Calculated properties

[PET-OMat-S+D3(BJ) (machine-learned potential)] Zr2S3Se (P-3m1, trigonal), neutral Zr vacancy (site 2 of 3), 36-atom cell, from the pure elements: E_form = 7.03 eV
[SevenNet-0 (machine-learned potential)] cubic BaF2 (Fm-3m, cubic), neutral Li interstitial, 24-atom cell, F-rich: E_form = 0.75 eV
[r2SCAN meta-GGA] ScInN2 (P3m1, trigonal), neutral Sc vacancy (site 2 of 3), 36-atom cell, from the pure elements: E_form = 9.57 eV
[RPBE] Zr2GeSiO8 (I-4, tetragonal), neutral Zr vacancy (site 1 of 2), 24-atom cell, from the pure elements (remark: doubtful: it includes the strain energy of another functional's geometry): E_form = 15.93 eV